First-principles data

PET-OMat-S (machine-learned potential) gives tetragonal AlPd₂Zr₂Sb (I4̄2d) a formation energy per atom of -0.76 eV atom⁻¹. LDA gives monoclinic Sn₂CdBeSbAs₃ (Cm) a theoretical band gap of 0.00 eV.